crystal  space group  functional  remark  result
cotunnite-type PbBr2  Pnma  r2SCAN+rVV10  without LO-TO splitting  highest optical phonon frequency at Γ 150 cm⁻¹
Y₆MoO₁₂  R3̄  DFT-r2SCAN  -  optical dielectric constant 4.46; lowest optical phonon frequency at Γ 112 cm⁻¹; highest zone-centre vibrational frequency including the LO shift 761 cm⁻¹
YbHF  P6̄2m  DFT-r2SCAN  -  computed band gap 0.00 eV
RbK₂AsO₄  I4̄2m  DFT-r2SCAN  -  cell volume per atom 19.2 Å³/atom